Simulation summary

At the optB88-vdW level, ZrTaRu2 (space group P4/mmm) shows a DOS near E_F (about ±0.2 eV) of 0.876 states/eV per atom and an avg. Fermi velocity v_F of 3.582 10⁵ m/s. According to r²SCAN, Al₇P₆Sb (space group R3m, rhombohedral) (remark: without LO-TO splitting) has a highest-frequency Γ mode without LO–TO splitting of 474 cm-1. According to SOGGA, Sc₂InBN₄ (space group Pm, monoclinic) has a volume of 12 A^3/atom. According to r2SCAN+SOC, CsCl-type TiCo (applied [001]–[110] shear of +4.5%) has a DOS near E_F (about ±0.2 eV) of 0.612 states/eV per atom, a maximum spin magnetic moment on a single atom of 1.358 μB and a magnitude of the largest atomic orbital magnetic moment of 0.039 μB. At the PBE0 level, Zn₂GaNO₂ (space group Cmc2₁, orthorhombic) shows a calculated bandgap energy of 3.3 eV. At the r²SCAN level, InAl₂As₂P (space group P3m1, trigonal) shows a formation enthalpy of -0.5 eV atom⁻¹. At the r²SCAN level, Zr3GeO8 (space group I-42m) shows a static relative permittivity of 23. According to PET-OMat-S (machine-learned potential), Nb₂PtAu (space group P4/mmm, tetragonal) has a volume of 17 A^3/atom. At the r²SCAN level, CaPtAgGe₂ (space group F222, orthorhombic) (lattice parameters set to SrPtAgGe₂ values) shows a DOS near E_F (about ±0.2 eV) of 0.446 states/eV per atom. According to r²SCAN, RbCaH₂F (space group P4/mmm, tetragonal) (+1.6% [100] uniaxial strain, lateral dimensions fixed) has a calculated bandgap energy of 3.6 eV. According to r²SCAN, chalcopyrite magnesium silicon arsenide has a wavenumber of the lowest-lying optical phonon at the Brillouin zone centre (negative if imaginary) of 85.84 cm-1, a lattice thermal conductivity (κ_xx + κ_yy + κ_zz)/3 at room temperature of 21.07 W/m·K, a κ_L perpendicular to c at room temperature of 21.01 W/m·K, a c-axis lattice thermal conductivity at room temperature of 21.19 W/m·K and an average lattice thermal conductivity of the isotopically pure crystal at room temperature of 21.32 W/m·K. According to DD-PBE0, Ca₂PF (space group Pmmn, orthorhombic) has a calculated direct band gap of 2.216 eV. At the HSE level, FeBr₄ (space group Cmmm, orthorhombic) shows a maximum spin magnetic moment on a single atom of 2.735 μB. At the MACE-MPA-0 (machine-learned potential) level, V₂RhC (space group P6₃/mmc, hexagonal) (remark: without LO-TO splitting) shows a highest-frequency Γ mode without LO–TO splitting of 537 cm-1. According to r²SCAN, IrAgCu2 (space group Pmm2) has a resistivity ρ at 300 K of 22 micro-ohm cm. At the OFR2 level, NiAs-type scandium monotelluride (space group P6₃/mmc, hexagonal) ((112̄0) biaxial strain, ε = +2%) shows a volume of 25 A^3/atom.